Crystal; Symmetry; Case; Functional; Result
Ba2TaO4; I4/mmm; -; r2SCAN+D3(BJ); enthalpy of formation -3.10 eV atom⁻¹
AgPbSeF; P4/nmm; -1.5% biaxial strain in the (001) plane; HSE06; theoretical energy gap 2.02 eV
ZnHgSeTe; P3m1; -1.5% biaxial strain in the (001) plane; rev-vdW-DF2; half-trace of the in-plane stress tensor (compression negative) -1.207 GPa
GaAl2N2P; P3m1; -0.75% uniaxial strain along [11-20]; r2SCAN; "a 3.354 Å; cell parameter along the c axis 8.439 Å; mass density 3.709 g/cc; mean NN distance 1.987 Å; shortest Ga–neighbor distance in the first coordination shell 1.963 Å; longest Ga–X distance (X = first-shell neighbor) 2.030 Å"